Computed values

* InGaZnO4 in a low-density amorphous state at 4.75 g/cm³, Zn atom (neighbours O at 1.93, 1.94 and 2.02 Å; H at 1.78 and 1.80 Å; nearest metal Zn at 2.83 Å; 1.78 Å from the defect) at an O vacancy holding two H (charge +1; as two H on metals; the missing O was bonded to 1 In and 3 Zn; nearest metals Zn at 1.8 Å, In at 2.0 Å, Zn at 2.1 Å, Zn at 3.0 Å and Zn at 3.1 Å): r²SCAN (remark: a learned potential made the glass; the structure isn't a minimum in HSE06; this form is never the stable one in HSE06) s-channel spin population in the atom's projector augmented-wave sphere -0.012 electrons, α minus β p-electron population in the atom's PAW sphere -0.003 electrons, d-projected spin population within the atomic PAW sphere 0.076 electrons